DFT results

- Hg2Cd4SeTe5 (P3m1, #156), substitutional As on the Te site (AsTe) (site 5 of 5), 1 in 15: PET-OMat-S (machine-learned potential) energy of substitution 0.91 eV
- SnIrSe4 (C2/m, #12), substitutional Cl on the Se site (ClSe) (next to 1 Ir and 2 Sn), 1 in 24: r2SCAN-L electronic density of states near the Fermi level (within about 0.4 eV) 0.568 states/eV per atom
- Pt3Al (Pm-3m), (311) surface, 7.0 Å film: MS1 electronic density of states near the Fermi level (within about 0.2 eV) 0.689 states/eV per atom
- Rh5TiAs (P4/mmm, #123), neutral Rh on the Ti site (RhTi), 28-atom cell: HSE06 electronic density of states near the Fermi level (within about 0.4 eV) 0.598 states/eV per atom
- Sn4Pt3 (R-3m, #166), substitutional Pb on the Sn site (PbSn) (7-fold site), 6.25% Pb: AM05 electronic density of states near the Fermi level (within about 0.4 eV) 0.339 states/eV per atom
- orthorhombic PtSi (Pnma, #62), substitutional Ga on the Si site (GaSi), 25% Ga: LDA electronic density of states near the Fermi level (within about 0.4 eV) 0.223 states/eV per atom
- (110)-oriented CdPb4S5 surface (I4, #79), 6.5 Å film: HISS valence band maximum below the vacuum level 5.37 eV
- 1T-HfTe2, substitutional Zr on the Hf site (ZrHf), 1 in 9: r2SCAN+rVV10 (remark: doubtful: it includes the strain energy of another functional's geometry) energy of substitution -0.24 eV
- Te2Se (R3m, #160), 2D slab, 1 layer: TASK (remark: doubtful) valence band maximum below the vacuum level 5.82 eV
- (001)-oriented Rh4Ir5 surface (Immm, #71), 17.1 Å film: HSE06 calculated band gap 0.00 eV
- Zn5Hf4Ca (P4/mmm, #123): PET-MAD-S 1.6 (machine-learned potential) atomic volume 18.7 Å^3/atom
- BiLa6Sb3Te2 (P-1, #2), substitutional Ba on the La site (BaLa) (next to 1 Bi, 3 Sb and 2 Te), 1 in 18: r2SCAN electronic density of states near the Fermi level (within about 0.4 eV) 0.358 states/eV per atom
- SnGeTe2 (Cm), (010) surface, 10.7 Å film: PBEsol specific surface energy 0.37 J m⁻²
- FePtPdNi (R3m): PBEsol unit-cell edge length a 2.674 Å, unit-cell edge length c 25.44 Å, ρ 13.16 g/cm3, mean distance to the closest neighbouring atom 2.617 Å, closest atom–atom distance 2.612 Å
- (11-20)-oriented NiPd3Co3 surface (R3m, #160), 5.2 Å film: PBEsol specific surface energy 2.13 J m⁻²
- Ga5AlN2As4 (P3m1), neutral Ga-on-As antisite (site 3 of 4), 48-atom cell, from the pure elements: r2SCAN (remark: doubtful) defect formation enthalpy ΔHf 1.50 eV
- Al2Sc (Cmmm, #65), neutral Al self-interstitial (Al_i), 72-atom cell, Al-rich: PBEsol defect formation enthalpy ΔHf 2.48 eV
- (11-20)-oriented Sn2AuRh surface (P-3m1, #164), 10.4 Å film: HSE06 calculated band gap 0.00 eV
- Sr6SeTe5 (C2/m), Cl substituting for Te (site 1 of 3), 1 in 15: mTASK calculated width of the largest electronic gap close to EF 3.517 eV, calculated HOMO-LUMO gap 0.000 eV
- Al4Cu2Co (R-3m, #166): LDA electronic density of states near the Fermi level (within about 0.2 eV) 0.552 states/eV per atom, highest spin magnetic moment among all atomic sites 0.000 Bohr magnetons
- NaH (Fm-3m), (001) surface, 9.6 Å film: PBEsol valence band maximum below the vacuum level 4.15 eV
- (100)-oriented Ni2Zr2Sb surface (P4/mbm, #127), 10.2 Å film: PBEsol workfunction 3.63 eV
- PdNb2 (P4/nmm, #129), substitutional Ag on the Pd site (AgPd), 1 in 8: PET-OMAD-S (machine-learned potential) energy of substitution 0.98 eV
- InGa4As4Sb (Cm), (010) surface, 8.2 Å film: LDA CBM depth below vacuum 3.97 eV